[DFT-PBEsol] Pt2Ta5Ti in P-4m2: intrinsic resistivity at 300 K = 109.6 μΩ cm
[MS2] Sn2Te6Ti in P-31m (remark: doubtful: it includes the strain energy of another functional's geometry): ΔHf = -0.29 eV/atom